First-principles data

- monoclinic ZrO₂, Si–N complex (Si_Zr–N_O), charge +2, spin 1/2, on the O site with 3 Zr at a mean 2.09 Å, about C1 symmetry, nucleus: Zr with 6 O at 2.05 to 2.28 Å and 1 N at 2.24 Å, 2.24 Å from the atom with the most spin: DD-PBE0 on HSE06 geometries ⁹¹Zr quadrupole coupling constant CQ 29.2 MHz, Voronoi atomic spin population ρ -0.009 electrons